{"formula": "Si3N4 on the polar planes of GaN", "case": "N atom (bonded to 3 Si at 1.72 to 1.75 Å; 3.2 Å from the defect's centre; 3.3 Å into the amorphous Si3N4 from the interface at the Ga face (0001) of GaN) at an N vacancy (charge +1; 3.7 Å into the amorphous Si3N4 from the interface at the Ga face (0001) of GaN) in a stack", "xc": "HSE06 ΔSCF", "remark": "atoms' shifts narrowly missed their lab check; one small model of the interface; includes a wider rearrangement of the stack", "N 1s BE shift vs. the same atom without the defect [eV]": -0.03}